Computed values

rhombohedral Zr3O (space group R-3c), Cl_O center, 1 out of 8
functional: r²SCAN
lattice constant a: 5.696 Å
lattice constant c: 15.75 Å
mean distance from the doped site to its 6 nearest neighbours: 2.458 Å
change in volume per atom: 2.421 %

CuCd6InO8 (space group P-42m)
functional: r²SCAN
lattice constant a: 5.167 Å
lattice constant c: 9.324 Å

trigonal MnFe2Co4Pd2 (space group P3m1)
functional: r²SCAN
lattice constant a: 2.666 Å
lattice constant c: 18.40 Å

tetragonal AgAlSe2 (space group P-4m2), Cd_Ag center, 1 out of 8
functional: r²SCAN
lattice constant a: 3.989 Å
lattice constant c: 6.303 Å
mean distance from the doped site to its 4 nearest neighbours: 2.682 Å
change in volume per atom: 1.958 %

NaGeSbO5 (space group C2/c), S substituting for O (site 2 of 3), 1 in 20
functional: HSE
lattice constant a: 6.939 Å
lattice constant b: 8.988 Å
lattice constant c: 7.360 Å
mean distance from the doped site to its nearest neighbour: 2.132 Å
change in volume per atom: 3.941 %

tetragonal Sc12TiIn3 (space group P4/mmm), Mg_In center (site 1 of 2), 1 out of 6
functional: r²SCAN
lattice constant a: 4.505 Å
lattice constant c: 18.26 Å
mean distance from the doped site to its 12 nearest neighbours: 3.207 Å
change in volume per atom: 0.465 %

monoclinic SnSb2Te4 (space group C2/m)
functional: r²SCAN+rVV10
lattice constant a: 7.523 Å
lattice constant b: 4.344 Å
lattice constant c: 14.26 Å
density: 6.318 g/cm³
mean distance to the nearest neighbour: 3.064 Å
mean distance from Te to its 3 nearest neighbours: 3.074 Å
expt.: SnSb2Te4 (trigonal, R-3m): density 6.493 g/cm³ (calculated from lattice parameters)

Ga8PAs7 (space group Cm), Si substituting for Ga (site 2 of 8), 1 in 16
functional: r²SCAN
lattice constant a: 26.08 Å
lattice constant b: 4.017 Å
lattice constant c: 6.914 Å
mean distance from the doped site to its 4 nearest neighbours: 2.404 Å
change in volume per atom: 0.594 %